Simulation summary

With r²SCAN, we obtain for Ba2GaTaO6 in P4/mmm (-1.2% biaxial strain in the (100) plane) (remark: without LO-TO splitting) a top optical phonon of 732 cm-1. Calculations on α-sodium hexafluoroarsenate with GGA-PBEsol yield an energy of formation of -2.4 eV/atom. Calculations on ordered Zn<sub>0.5</sub>Hg<sub>0.5</sub>Se<sub>0.25</sub>Te<sub>0.75</sub> in Cm, #8 with Stillinger-Weber (force field) yield a volume of 29 Å³/atom. With GGA-PBEsol, we obtain for Mg3Zn2Se5 in Immm an elastic Debye temperature of 334.5 K. Calculations on Sr2HfSnO6 in Fm-3m with GGA-PBEsol yield an energy of formation of -2.9 eV/atom. Calculations on InGaNSb in Cm, #8 with r²SCAN yield a density of states within about 0.2 eV of the Fermi level of 0.310 states/eV per atom and a mean Fermi velocity of 6.502 10⁵ m/s. With GGA-PBE, we obtain for Hf<sub>4</sub>CoCu in C2/m, #12 (+1.5% uniaxial strain along [010]) a lattice constant a of 11.18 Å, a lattice constant b of 3.228 Å, a lattice constant c of 6.377 Å, a density of 12.61 g/cm³, a mean distance to the nearest neighbour of 2.785 Å and a shortest distance from Cu to its first shell of neighbours of 2.814 Å. Calculations on Pb<sub>6</sub>O in P-31c, #163 (-1% biaxial strain in the (0001) plane) with GGA-PBEsol yield a lattice constant a of 6.006 Å, a lattice constant c of 11.78 Å, a density of 11.36 g/cm³, a mean distance to the nearest neighbour of 2.531 Å, a shortest distance from O to its first shell of neighbours of 2.531 Å and a longest distance from O to its first shell of neighbours of 2.531 Å.